{"formula": "rutile TiO2 with 1 substitutional Zn_Ti and 1 interstitial Zn in 8 formula units", "case": "lowest-energy ordering found, stress-free lattice, symmetry P1, ideal rutile axes chosen so that a ≤ b, single domain, mechanically clamped response at 0 K", "xc": "PBEsol", "remark": "the same calculation in r2SCAN+rVV10 missed its lab check; functionals give different forms of the rutile cell; functionals disagree over twofold along one direction; functionals disagree on whether it's polar; the cell is polar, so this may be a frozen ferroelectric's response; undoped rutile TiO2 comes out much too soft", "mean static permittivity": 41.2, "static permittivity along a": 35.9, "static permittivity along b": 38.0, "static permittivity along c": 49.7}